[DFT (r2SCAN)] B33 TiNi (Cmcm): mass density = 6.531 g/cm^3, average nearest-neighbour interatomic distance = 2.518 angstrom, a = 2.914 angstrom, length of lattice vector b = 9.371 angstrom, unit-cell parameter c = 3.969 angstrom, average distance from the Ti site to its 7 nearest neighbors = 2.542 angstrom; vs observed: TiNi (high-temperature phase, Pm-3m): density 6.45 g/cm³ (Nitinol, near-equiatomic)
[DFT (PBE)] Na1 Nb2 O6 Ti1 (P4/mmm, tetragonal): mass density = 4.661 g/cm^3, average nearest-neighbour interatomic distance = 2.138 angstrom, a = 3.986 angstrom, unit-cell parameter c = 7.906 angstrom, average distance from the Ti site to its 12 nearest neighbors = 2.746 angstrom